Crystal; Case; Theory; Mean Ru-O bond length [Å]; Shortest intermolecular Cl-H contact [Å]; Shortest intermolecular H-H contact [Å]; Shortest intermolecular C-H contact [Å]; Shortest intermolecular Ru-C contact [Å]
solid Ru(C5H6ClO2)3 (C5H6ClO2 has SMILES CC(=O)C(Cl)=C(C)[O-]); molecular solid, C2/c, 2 f.u. per primitive cell, assumed isostructural with the iron analogue; rev-vdW-DF2; 2.001; 2.68; 2.24; 2.84; 4.13